Calculated properties

## Sn<sub>3</sub>Si<sub>3</sub>C<sub>4</sub>Ge<sub>2</sub> (space group P3m1, no. 156)
PET-MAD-S 1.6 (machine-learned potential) results
remark: without LO-TO splitting
top optical phonon: 869 cm-1

## Sr2CuWS6 (space group Fm-3m)
PET-OMAD-S (machine-learned potential) results
remark: without LO-TO splitting
top optical phonon: 455 cm-1

## Ge3SSeTe (space group I4mm)
PET-OMat-S (machine-learned potential) results
remark: without LO-TO splitting
top optical phonon: 240 cm-1

## delta-NbN
TPSS results
remark: without LO-TO splitting
top optical phonon: 424 cm-1